We ran DFT (PBEsol) on Ca$_4$FeMnNiC$_5$ [No. 8] and found that its enthalpy of formation is -0.05 eV atom⁻¹.

When Sc$_6$Al$_2$O [No. 225] is calculated with HSE06 hybrid DFT, the enthalpy of formation is -0.93 eV atom⁻¹.

We ran vdW-DF2 on Zn5STe4 [Imm2] (remark: doubtful: it includes the strain energy of another functional's geometry) and found that its enthalpy of formation is -0.54 eV atom⁻¹.

We ran DFT (PBEsol) on Ca$_4$GeTe$_2$S$_3$ [No. 5] and found that its enthalpy of formation is -1.55 eV atom⁻¹.

We ran PET-MAD-S 1.6 (machine-learned potential) on AgAl$_3$ [No. 129] and found that its enthalpy of formation is -0.02 eV atom⁻¹.

When NbPtGe [No. 11] is calculated with HSE06 hybrid DFT (remark: doubtful: it includes the strain energy of another functional's geometry), the enthalpy of formation is -0.67 eV atom⁻¹.

When MgZnO$_2$ [No. 33] is calculated with DFT (PBEsol), the enthalpy of formation is -2.11 eV atom⁻¹.

We ran r2SCAN meta-GGA on Sc$_5$Si$_2$Te$_2$ [No. 64] and found that its enthalpy of formation is -1.08 eV atom⁻¹.

When BaAg$_2$VS$_4$ [No. 23] is calculated with SevenNet-l3i5 (machine-learned potential), the enthalpy of formation is -0.89 eV atom⁻¹.

When Ta$_2$NbRu$_3$GeSi$_2$ [No. 38] is calculated with DFT (PBEsol), the enthalpy of formation is -0.58 eV atom⁻¹.

When Y$_3$Sn$_3$Ge [No. 63] is calculated with SG4, the enthalpy of formation is -0.80 eV atom⁻¹.

When Ta$_3$NbS$_8$ [No. 71] is calculated with r2SCAN meta-GGA, the enthalpy of formation is -1.08 eV atom⁻¹.

We ran WC on TiAuAl [No. 216] (remark: doubtful: it includes the strain energy of another functional's geometry) and found that its enthalpy of formation is -0.46 eV atom⁻¹.

When Ta2NiAl3 [P63/mmc] is calculated with r2SCAN meta-GGA, the enthalpy of formation is -0.54 eV atom⁻¹.

We ran rVV10 on an ultrathin sheet of PdBr$_3$ [No. 12] (1 layer thick) and found that its enthalpy of formation is -0.42 eV atom⁻¹.

When LaCu2AsP [Cmcm] is calculated with mBEEF (remark: doubtful: it includes the strain energy of another functional's geometry), the enthalpy of formation is -0.75 eV atom⁻¹.

We ran HSE06 hybrid DFT on Y$_3$Al [No. 221] (remark: doubtful: it includes the strain energy of another functional's geometry) and found that its enthalpy of formation is -0.20 eV atom⁻¹.

We ran SevenNet-0+D3(BJ) (machine-learned potential) on Zn6Sb3AsO12 [Pc] and found that its enthalpy of formation is -1.39 eV atom⁻¹.

When BaAuO$_2$ [No. 194] is calculated with r2SCAN meta-GGA, the enthalpy of formation is -1.48 eV atom⁻¹.

We ran DFT (PBEsol) on Ti$_2$TaNbCo$_4$Al$_4$ [No. 8] and found that its enthalpy of formation is -0.34 eV atom⁻¹.

We ran OFR2 on NaAg$_2$AsO$_4$ [No. 121] (remark: doubtful: it includes the strain energy of another functional's geometry) and found that its enthalpy of formation is -0.96 eV atom⁻¹.

We ran r2SCAN meta-GGA on Ag$_3$AuGa$_3$ [No. 38] and found that its enthalpy of formation is 0.03 eV atom⁻¹.

We ran r2SCAN meta-GGA on Hf2Cr3Ir [P63/mmc] and found that its enthalpy of formation is -0.25 eV atom⁻¹.

When NbCrTe$_5$ [No. 11] is calculated with DFT (PBEsol), the enthalpy of formation is -0.28 eV atom⁻¹.